First-principles data

- 4H-SiC (P63mc), Mg on Si's site next to interstitial O, 4H polytype, charge -2, on the Si site with 4 C at 1.88 to 1.89 Å and the C site with 4 Si at 1.88 to 1.90 Å: r2SCAN (remark: such values missed their lab check) Si 2p binding energy shift from the defect-free crystal in the initial-state approximation, for one atom 2.8 Å from the defect centre (highest value of 3 site types at this distance) -0.91 eV, C 1s binding energy shift relative to defect-free bulk in the initial-state approximation (single atom 2.8 Å from the defect centre) -2.09 eV, Si 2p binding energy shift relative to defect-free bulk in the initial-state approximation (single atom 2.9 Å from the defect centre) -0.86 eV, initial-state ΔEB(C 1s), defective minus perfect crystal, for a single atom 3.1 Å from the defect centre (lower signed value of 2 site types there) -0.89 eV, initial-state C 1s core-level shift (CLS, binding-energy scale) from pristine bulk for one atom in the shell 3.1 Å from the defect center, higher in value of the shell's 2 site classes -0.78 eV, Si 2p binding energy shift relative to defect-free bulk in the initial-state approximation (single atom 3.1 Å from the defect centre) -1.00 eV